Computed values

r2SCAN+U gives tetragonal SrGd2Fe2O7 (P42/mnm) a total magnetic moment per atom of 0.00 μB/atom.